gas-phase abstraction Ir(EtCp)(CO)2 + Cl → Ir(cyclo[C(CH2CH2)CHCHCHCH])(CO)2 + HCl
functional: ωB97X-D3(BJ)
charge on Ir in the first product from Hirshfeld population analysis: 0.04 e
length of the newly formed Cl–H bond in the second product: 1.28 angstrom
Mayer bond order (MBO) of the newly formed Cl–H bond in the second product: 0.99
partial atomic charge of chlorine in the second product (Hirshfeld method): -0.13 e